Within PBEsol on r²SCAN+rVV10 geometries, anatase TiO2 ((112) film at -1% biaxial strain, space group C2/c, the ideal anatase cell's axes a ≤ b) (remark: not checked against measurements) is found to have a mean Born effective charge of Ti along a of 6.57 e, a mean Born effective charge of Ti along b of 6.57 e, a mean Born effective charge of Ti along c of 5.72 e, a mean Born effective charge of O along a of -3.28 e, a mean Born effective charge of O along b of -3.28 e and a mean Born effective charge of O along c of -2.86 e.